When bis(cyclopentadienyl)dihydridomolybdenum adsorbed on a full inhibitor layer of acetylacetone (enol) (bound by Hacac + NH2* → C5H7O2* + NH3; 3.4 per nm²) on non-crystalline Si$_3$N$_4$ with 4.3 surface NH$_2$ and 4.3 surface NH per square nanometer (1.16 nm² cell) is calculated with transition-state theory on rev-vdW-DF2//r²SCAN+rVV10 (remark: not checked against measurements; one patch of a glass that a learned potential made; the slab has a lower form; with estimated vibrations), the Arrhenius activation energy E$_a$,des for desorption of the intact molecule, T = 250 °C is 0.49 eV, the log10 of the rate constant for non-dissociative desorption in s⁻¹ at 150 °C is 11.2, the log10 of the rate constant for non-dissociative desorption in s⁻¹ at 250 °C is 12.3 and the log10 of the rate constant for non-dissociative desorption in s⁻¹ at 350 °C is 13.1. When the reaction Sc(N(CH3)2)* + H* → Sc* + HN(CH3)2* on Al/Sc-terminated Al3Sc(111) is calculated with r²SCAN+rVV10//rev-vdW-DF2 (remark: this method puts whole depositions too far uphill), the energy change of the surface reaction, each species adsorbed on its own is 1.10 eV. We ran harmonic transition-state theory on RPBE//rev-vdW-DF2 on *SiF2I2 → *SiFI2 + *F on NbSi2(10-12) (Si-terminated) (remark: a lower path, on which other bonds change too, may exist; DFT didn't follow the whole path) and found that its log10 k$_b$ (s⁻¹ per site, unit coverages) at 300 °C is 1.8 and its log10 of the reactive sticking coefficient at 300 °C is -14.0. We ran HSE06 on an O dangling bond (backed by one Ge) near the interface of GeO2 on Ge(001) (model 2) (4.3 Å into the amorphous GeO2 from interface 2) (remark: one site in one model; one charge is only metastable; this method missed its lab check; includes rebonding) and found that its unrelaxed charge transition level (0 → -1, initial-state geometry) with respect to the valence band top of Ge is 0.82 eV, its Franck-Condon shift in the final state of the 0 → -1 charge transition is 1.85 eV and its ΔQ (0/-1) is 16.0 amu^½ Å. We ran r²SCAN-D4//ωB97X-D3(BJ) on the gas-phase ion-pair formation e⁻ + InMe(SiH3) → InMe⁺ + SiH3⁻ + e⁻ (remark: not checked against measurements) and found that its thermochemical reaction threshold ΔE(0 K) is 7.12 eV. We ran HSE06 on r²SCAN geometries (VASP) on Sn on C's site at the intrinsic stacking fault on (111) in cubic carbon (Fd$\bar{3}$m, no. 227) (charge 0, relative to its site in the bulk) (remark: not checked against measurements) and found that its site energy at 0.3 Å from the fault center (hexagonal stacking) is -0.833 eV and its site energy at 1.8 Å from the fault center (hexagonal stacking) is -0.359 eV. When layered hexagonal (held flat) GaN with Ca on 25% of the cation sites and Hf on 25% of the cation sites (stress-free, one quasi-random Ga24Ca12Hf12N48 cell) is calculated with HSE06 on r²SCAN+rVV10 geometries (remark: not checked against measurements), the valence band top measured from that of the wurtzite phase, using anion alignment is 0.22 eV and the conduction band minimum relative to that of the wurtzite phase, anion-aligned is 0.04 eV. We ran HSE06-D3(BJ)//r²SCAN+rVV10 on the reaction O-H* + SiH3(NiPr2) → O-SiH2(NiPr2)* + H2 (SiH3(NiPr2) = (diisopropylamino)silane) on methylated amorphous SiO$_2$ with 2.8 × 10¹⁴ Si-CH$_3$/cm² and 1.4 × 10¹⁴ OH/cm² (SiOCH model) (1.45 nm² cell) (remark: r2SCAN+rVV10 missed its lab check on barriers; one patch of a glass that a learned potential made; the slab may have a lower form) and found that its activation barrier from the adsorbed state is 1.58 eV and its saddle-point energy relative to the isolated reactants is 0.78 eV. We ran harmonic transition-state theory on rev-vdW-DF2 on the decomposition of surface-bound MoOCl to surface-bound MoCl and oxygen adatom on Mo(111) (remark: this method missed its lab check on barriers) and found that its log10 of the forward rate coefficient in s⁻¹ at 200 °C is 4.8, its log10 of the forward rate coefficient in s⁻¹ at 300 °C is 6.2, its log10 of the forward rate coefficient in s⁻¹ at 400 °C is 7.2 and its log10 k$_b$ (s⁻¹ per site, unit coverages) at 300 °C is 7.1. We ran rev-vdW-DF2 on the reaction AlCl2F* → AlCl2* + F* on Al/Rh-terminated RhAl(110) and found that its d$_{TS}$(Al-F), breaking bond is 3.08 Å, its imaginary frequency of the transition state (magnitude, rigid slab) is 65 1/cm, its transition-state net Bader charge of the adsorbate is -0.47 e and its E$_{ZPE}$(TS) − E$_{ZPE}$(IS) is -0.03 eV. When a surface Zr atom (bonded to 6 O, and to 2 O of the adsorbate; 1.1 Å below the adsorbate-free surface's top heavy atom) beside reacted acetylacetone (enol) (split into C5H7O2 (on Zr) and H (on O)) on hydroxylated monoclinic ZrO2(-111), with 4.5 bridging OH per nm² (coverage 0.75 per nm²) is calculated with r²SCAN ΔSCF on r²SCAN+rVV10 geometries (remark: its lab check passed, but had no case like this; other products may be lower; less sure for a transition metal in a compound), the Zr 3d5/2 CLS relative to the substrate component is 0.45 eV, the initial-state contribution to the substrate-referenced zirconium 3d5/2 binding-energy shift is 0.43 eV and the final-state (screening) contribution to the Zr 3d5/2 binding energy shift from the substrate line is 0.02 eV. When C on O's site next to a vacancy of O in HfZrO4 (Pc) (polar orthorhombic phase, Hf and Zr in alternate (001) planes, charge -1, spin 1/2, on the O site with 1 Hf and 2 Zr at a mean 2.11 Å and the O site with 2 Hf and 2 Zr at a mean 2.19 Å, about C1 symmetry, nucleus: O with 2 Zr at 2.13 to 2.18 Å and 2 Hf at 2.13 to 2.28 Å, 2.18 Å from the atom with the most spin) is calculated with HSE06 (remark: this charge is never the stable one), the isotropic ¹⁷O HFCC is -17.8 MHz, the anisotropic part b of the ¹⁷O hyperfine interaction (A∥ = a$_{iso}$ + 2b) is -2.22 MHz, the ¹⁷O quadrupole coupling constant is -1.18 MHz, the electric field gradient asymmetry parameter is 0.78, the Voronoi spin population of the atom is 0.017 electrons and the s contribution to the site's PAW-sphere spin magnetisation is 0.002 electrons. We ran r²SCAN+rVV10 on the etch step (*Si)3Si(CH3) + HCl(g) → (*Si)2SiCl(CH3) + *SiH (HCl breaking the Si-Si back bond) on CH$_3$-functionalized silicon (111) with a single Si-CH$_3$ bond at each outermost atom (1.15 nm² cell) and found that its length of the newly formed Si–Cl bond in the product is 2.13 Å and its length of the newly formed Si–H bond in the product is 1.50 Å. We ran r²SCAN-D4/SMD//B3LYP-D4 with no outer waters and a literature proton hydration energy on the aqueous half-reaction [Fe(NO3)(H2O)5]²⁺ + e⁻ ⇌ [Fe(NO3)(H2O)5]⁺ (ligand, in any protonation state: nitrate) (remark: the same calculation in ωB97M-V/SMD missed its lab check; the method's mean absolute error on like measurements is 0.26 V) and found that its E° vs SHE is 0.90 V. When an O vacancy near the interface of amorphous Al2O3 on amorphous InGaZnO4 (2.0 Å into the amorphous Al2O3 from interface 1, at a site bonded to 2 Al + 1 In) is calculated with HSE06 (remark: one site in one model), the total spin magnetisation in charge state +1 is 1 μB, the shortest Al–In separation across the vacancy, charge state +1 is 3.26 Å and the largest atomic Hirshfeld spin population, on In, charge state +1 is 0.28 μB. We ran r²SCAN on r²SCAN+rVV10 geometries on a Cl atom (bonded to Ta; Cl-Ta 2.36 Å) of intact adsorbed TaCl5 on adsorbate-free CoSi$_2$(111) cut to expose an intact Si-Co-Si sandwich layer (coverage 0.91 per nm²) (remark: at best metastable, as a reacted form is lower; a charge-transfer final state, so the main line may lie higher) and found that its Bader charge of Cl with the core hole (hole charge included) is 0.03 e and its Bader electrons gained by the adsorbate upon core-hole creation (overestimates the charge transfer) is 0.80. When gaseous CrO(OH) (name: hydroxooxochromium) is calculated with ωB97M-V without VV10//ωB97X-D3(BJ), the dipole moment μ is 2.39 D. We ran r²SCAN on r²SCAN+rVV10 geometries on adsorbed atomic N on H/Ru(0001) (1 ML, fcc hollow) (coverage 0.99 per nm²) (remark: at best metastable, as a reacted form is lower; a bond of the surface opens) and found that its surface work function in the presence of the adsorbate is 5.14 eV. We ran rev-vdW-DF2 on CH$_2$CCHCHCHCHCC on the Si-terminated PtSi(011) surface (axes b < a < c) and found that its d(C_ads–Si_surf), shortest is 1.79 Å and its r$_{max}$(C–C), adsorbate-internal bonds is 1.53 Å. When a full inhibitor layer of phenylphosphonic acid (bound by PhPO3H2 → PC6H6O3* + ½ H2) on clean copper (111) surface (1.48 nm² cell, 4.7 molecules per nm²) is calculated with r²SCAN+rVV10 (remark: some protons have moved), the work function Φ is 3.13 eV. We ran transition-state theory on rev-vdW-DF2//r²SCAN+rVV10 (no better than guessing on published processes) on the initial uptake of RuO4 after the inhibitor 2,2,6,6-tetramethyl-3,5-heptanedione (enol) (100 Pa; a full layer wherever it stays) on pristine Ru(0001) compared to a-SiO$_2$ with a surface OH density of 4.1 per nm² (precursor at 10 Pa) (remark: this method missed its lab check on sticking probabilities; first steps on ideal surfaces, not a film's selectivity; one patch of a glass that a learned potential made; the limits are for a further step that takes 1 s or no time; the slab has a lower form; this approach missed its lab check on selectivity; uptake on Ru(0001) is rough; uptake on SiO2 may be too low) and found that its lower bound on log10 of the ratio of uptake rates, Ru(0001) to SiO$_2$, at 150 °C is 12.2, its lower bound on log10 of the ratio of uptake rates, Ru(0001) to SiO$_2$, at 250 °C is 10.6, its lower bound on log10 of the ratio of uptake rates, Ru(0001) to SiO$_2$, at 350 °C is 9.4, its upper limit of the log10 uptake-rate ratio Ru(0001)/SiO$_2$ at 150 °C is 24.7, its upper limit of the log10 uptake-rate ratio Ru(0001)/SiO$_2$ at 250 °C is 23.0 and its upper limit of the log10 uptake-rate ratio Ru(0001)/SiO$_2$ at 350 °C is 21.7. When a vacancy on the Ni sublattice in orthorhombic dinickel silicide (Pnma, no. 62) is calculated with r²SCAN + transition-state theory with r²SCAN vibrations (remark: this method missed its lab check on diffusion in compounds), the base-10 logarithm of the b-axis defect diffusivity in cm²/s at 300 °C is -10.9. We ran HSE06 + transition-state theory with r²SCAN prefactors on V_O in a-Ga-Zn-O (Ga:Zn = 2:1) (168-atom sample no. 8) (remark: a learned potential made the glass; not checked against measurements; corrected for the glass's own relaxation) and found that its activation energy of diffusion for the defect in the +2 charge state, 100–400 °C is 1.41 eV and its log10 of the diffusion pre-exponential factor D$_0$ in cm²/s, charge state +2, 100 to 400 °C is -2.4. We ran r²SCAN+rVV10 on the reaction NH3(g) → N(surface) + 3/2 H2(g) on N adsorbed on clean Ge(100)-p(2×2) with tilted dimers, 1.6 atoms/nm² (1.28 nm² cell) (remark: this method missed its lab check on metals; a rebuilt layer, which a real surface needn't reach) and found that its average reaction energy from zero to this coverage is 1.19 eV.